Calculated properties

crystal; symmetry; method; result
NaBaAs; P-62m, no. 189; HSE; computed minimum direct energy gap 1.39 eV
TlAgS; Cmcm, no. 63; r²SCAN; net spin moment 0.00 μ_B/atom
NaYBr4; I41/a, no. 88; optB86b-vdW; net spin moment 0.00 μ_B/atom
Mg2CoH5; P4/nmm; GGA-PBE; net spin moment 0.00 μ_B/atom
Ta3MoC4; Pm-3m, no. 221; r²SCAN; computed Eg 0.00 eV
CsCdSb; Cmcm; HSE; computed Eg 0.00 eV
GdPd2S; Cmcm, no. 63; r²SCAN; B0 107 GPa
CaHgF4; Cmmm, no. 65; HSE; computed Eg 4.49 eV